Computed values

O vacancy with added H near the amorphous Al$_{2}$O$_{3}$/amorphous InGaZn$_{4}$O$_{7}$ interface (0.4 Å into the amorphous Al2O3 from interface 2) was studied in DFT-HSE06 (remark: one site in one model; the passivant doesn't stay bonded at the defect; includes a wider rearrangement of the stack; not checked against measurements), where its binding energy (positive if bound) relative to a free H atom (charge +1 before and after) equals 3.89 eV.
SH⁻ formation via the gas-phase ion-pair process Sb(SH) + e → SH⁻ + Sb⁺ + e was studied in r²SCAN-D4//ωB97X-D3(BJ) (remark: not checked against measurements; an atom's spin-orbit lowering may be too small), where its thermochemical threshold energy at 0 K equals 9.10 eV.
layer of O adatoms on the (110) surface of IrAl with mixed Al-Ir termination (1.02 nm² cell) was studied in RPBE//rev-vdW-DF2 (remark: not checked against measurements), where its mean formation energy per adsorbate (1.0 per nm², against O2(g)) equals -2.28 eV, its mean formation energy per adsorbate (3.9 per nm², against O2(g)) equals -2.50 eV, its mean formation energy per adsorbate (5.9 per nm², against O2(g)) equals -2.49 eV and its mean formation energy per adsorbate (7.8 per nm², against O2(g)) equals -2.49 eV.
The C–H complex (C$_\text{Si}$–H$_\text{i}$) in Si (charge +1, C3v symmetry, local vibrational mode: the 3rd highest of 4, 2-fold degenerate) was studied in DFT-r2SCAN, where its isotope shift of the harmonic wavenumber (D in place of the defect's H) equals -47.1 cm-1, its harmonic H/D wavenumber ratio (D in place of the defect's H) equals 1.084 and its isotope shift of the harmonic wavenumber (¹³C in place of ¹²C at the defect's C) equals -15.8 cm-1.
Within HSE06 at r²SCAN's lattice, a native Si interstitial in α-quartz SiO$_{2}$ in #154 (charge +2, C1 symmetry, local vibrational mode: the highest of 3 found about its light atoms, mostly of atoms other than the defect's Si, in a phonon gap) (remark: its lab check passed, but had no case like this; further local modes may be missing) is found to have a harmonic wavenumber of 1041 cm-1.
a complex of added H and an O dangling bond (two Hf nearest neighbors) in the vicinity of the a-HfO$_{2}$/single-layer WS$_{2}$ interface (1.2 Å into the amorphous HfO2 from interface 1) was studied in r²SCAN+rVV10 (remark: one site in one model; this method missed its lab check), where its O-H bond length (charge state 0) equals 0.964 Å, its harmonic O-H stretch wavenumber (charge state 0) equals 3713 cm-1, its anharmonic O-H stretch wavenumber (charge state 0) equals 3494 cm-1, its harmonic O-D stretch wavenumber (charge state 0) equals 2703 cm-1 and its anharmonic O-D stretch wavenumber (charge state 0) equals 2587 cm-1.
the gas-phase reaction TaHCl4 → TaHCl3 + Cl was studied in a collision-limit estimate on ωB97M(2)//PBE0-D3(BJ) (remark: not checked against measurements), where its log10 of an upper bound on the high-pressure rate constant in s⁻¹ (200 °C) equals -25.0, its log10 of an upper bound on the high-pressure rate constant in s⁻¹ (300 °C) equals -17.6 and its log10 of an upper bound on the high-pressure rate constant in s⁻¹ (400 °C) equals -12.4.
Within HSE06 on r²SCAN+rVV10 geometries, sphalerite-type GaN with Zn and Ti occupying 25% and 25% of the cation sublattice, respectively (stress-free, one quasi-random Ga24Zn12Ti12N48 cell) (remark: this method missed its lab check) is found to have a computed band gap (counting any defect levels) of 2.14 eV.